DFT results

We ran optPBE-vdW on ScGe2SbSe2S3 [Cm] and found that its computed band gap is 0.85 eV.